DFT results

Compound & Space group & Case & Theory & Remark & Result \\
\hline
niobium zinc tin carbide Nb₄ZnSnC₂ & P6̄m2, #187 & Sn_Nb× (site 1 of 2), 32-atom cell & r2SCAN & - & electronic density of states near the Fermi level (within about 0.4 eV) 0.493 states/eV per atom \\
HfTaNb₆ intermetallic & Amm2, #38 & Mn_Ta, 25% Mn & WC & - & electronic density of states near the Fermi level (within about 0.4 eV) 1.335 states/eV per atom \\
Fe4Co & P-3m1 & - & LDA & - & electronic density of states near the Fermi level (within about 0.4 eV) 1.425 states/eV per atom \\
iron aluminum silicide Fe₁₄AlSi & P4/mmm, #123 & V_Fe× (site 1 of 5), 32-atom cell & BEEF-vdW & - & electronic density of states near the Fermi level (within about 0.4 eV) 0.802 states/eV per atom; spin polarization near the Fermi level -25.24 %; net spin magnetisation per cell 62.42 μB; largest atomic spin magnetic moment 2.485 μB \\
cobalt hafnium germanide Co₂Hf₃Ge₄ & C2/m, #12 & - & HSE06 & doubtful: a missing or small moment may come from starting with too little spin, or none & electronic density of states near the Fermi level (within about 0.4 eV) 0.388 states/eV per atom \\
Cu₃GeO₄ & Pmn2₁, #31 & - & r2SCAN & - & electronic density of states near the Fermi level (within about 0.4 eV) 0.316 states/eV per atom; spin polarization near the Fermi level -86.90 %; largest atomic spin magnetic moment 0.353 μB \\
Ti₂TaNi₂Al₅ intermetallic & P4/mbm, #127 & - & AM05 & - & electronic density of states near the Fermi level (within about 0.4 eV) 0.634 states/eV per atom \\
HfTi₃C₂N₂ & Pmmm, #47 & O_N (next to 2 Hf and 4 Ti), 12.5% O & vdW-DF-cx & - & electronic density of states near the Fermi level (within about 0.4 eV) 0.285 states/eV per atom \\